Simulation summary

HSE06+D3(BJ) gives 1T-PtSe2 in P-3m1, no. 164 a DOS within ~0.4 eV of E_F of 0.133 states/eV per atom.
DFT (PBEsol) gives the point defect S_{N} (site 1 of 2) in In4N2PAs in P1, no. 1 (on 1 of 8 sublattice sites) a DOS within ~0.4 eV of E_F of 0.131 states/eV per atom.
OFR2 gives BaLaRu2Ge2 in P4mm a DOS within ~0.4 eV of E_F of 0.649 states/eV per atom.
DFT (PBEsol) predicts that the point defect Cu_{Ag}^0 in silver copper iodide (AgCu2I4) in I-4, no. 82 (35-site supercell) has a DOS within ~0.4 eV of E_F of 0.690 states/eV per atom.
DFT (LDA) predicts that the point defect Cd_{Al} in Ca-Mg-Al compound CaMgAl4 in F-43m, no. 216 (3.12% Cd-doped) has a DOS within ~0.4 eV of E_F of 0.508 states/eV per atom.
DFT (r2SCAN) gives the point defect Sc_{Ti} in Mg-Ti-Cu-In compound MgTiCu4In2 in P4/mmm, no. 123 (on 1 of 4 sublattice sites) a DOS within ~0.4 eV of E_F of 0.329 states/eV per atom.
optB88-vdW predicts that Cd substituting for W in W in Im-3m (1 in 32) has a DOS within ~0.4 eV of E_F of 0.477 states/eV per atom.
DFT (r2SCAN) gives the point defect Pd_{Ir}^0 in Ir-Pt-Pd compound IrPt4Pd3 in C2/m, no. 12 (32-site supercell) a DOS within ~0.4 eV of E_F of 1.430 states/eV per atom.